With DFT-HSE06, we obtain for single Bi adatom on a freestanding 1T-SnS2 monolayer (remark: such sites, shapes and spins missed their lab check) a height of the Bi atom above the sheet's outer atomic plane (charge +1) of 0.84 Å, a Bader charge of the Bi atom (charge +1) of 1.06 e, a net spin moment (charge -1) of 0.0 μB, a distance from the Bi atom to its nearest neighbour, S (charge -1) of 2.53 Å, a height of the Bi atom above the sheet's outer atomic plane (charge -1) of 0.89 Å and a Bader charge of the Bi atom (charge -1) of 1.00 e.